| crystal | system | method | remark | mean bond length of O bound to 3 cations (at the surface) [Å] | mean Bader charge of O bound to 3 cations (at the surface) [e] |
|---|---|---|---|---|---|
| free-standing brookite TiO<sub>2</sub>(001) slab with 6 cation layers | indices referred to a 9.2 × 5.4 × 5.1 Å cell, 1 × (2 N substituting for 3 O) per 50 Å² surface cell on each side | r2SCAN+rVV10 | not checked against measurements | 1.96 | -1.22 |